First-principles data

## Rb2U2HfSe6 (space group C2/m)
r2SCAN+rVV10 results
rubidium electric field gradient (Vzz): -4.60 ×10²¹ V/m²
rubidium electric field gradient (EFG) asymmetry parameter: 0.21
magnitude of the Rb quadrupole coupling constant: 14.9 MHz
highest-frequency Rb NQR line: 7.48 MHz
hafnium electric field gradient (Vzz): -2.52 ×10²¹ V/m²
hafnium electric field gradient (EFG) asymmetry parameter: 0.86

## Li3CaZn8 (space group P3m1)
r²SCAN results
calcium 3d density of states at the Fermi energy per eV per calcium atom: 0.63
zinc 3d density of states at the Fermi energy per eV per zinc atom: 0.006